Simulation summary

We ran HSE on interstitial Al in zinc-blende InP (space group F-43m) (charge +2, 1 unpaired electron) and found that its on-site IFC of Al (isotropic) is 7.2 eV/Å².